With r2SCAN+U, we obtain for Tl2NiMnO6 (space group R-3) a density-of-states mass of the electrons of 0.22 mₑ, an electrons' least distance to the next band, among the states near their edge of 1.31 eV, an electron mass in the lightest direction of 0.33 mₑ, an electron mass in the heaviest direction of 0.38 mₑ, an electrons' distance to the next band at their edge of 1.40 eV and a density-of-states mass of the holes of 2.59 mₑ.
Calculations on stannite Cu2ZnSiTe4 (space group I-42m) with r²SCAN yield a density-of-states mass of the electrons of 0.37 mₑ, an electron mass in the lightest direction of 0.21 mₑ, an electron mass in the heaviest direction of 0.29 mₑ, an electrons' distance to the next band at their edge of 1.19 eV, a density-of-states mass of the holes of 0.98 mₑ and a hole mass in the lightest direction of 0.43 mₑ.
With r2SCAN+D4, we obtain for AlGeTe (space group R-3m) a density-of-states mass of the electrons of 0.13 mₑ, an electrons' least distance to the next band, among the states near their edge of 1.16 eV, an electron mass in the lightest direction of 0.07 mₑ, an electron mass in the heaviest direction of 0.63 mₑ, an electrons' distance to the next band at their edge of 1.21 eV and a density-of-states mass of the holes of 0.57 mₑ.
Experimentally, SnSe (orthorhombic, distorted NaCl, Pnma) has a hole mass of 0.15 m_e. Calculations on SnSe (space group P2_13) with r²SCAN yield a density-of-states mass of the electrons of 0.93 mₑ, an electron mass in the lightest direction of 0.33 mₑ, an electron mass in the heaviest direction of 0.33 mₑ, an electrons' distance to the next band at their edge of 0.00 eV, a density-of-states mass of the holes of 0.65 mₑ and a hole mass in the lightest direction of 0.24 mₑ.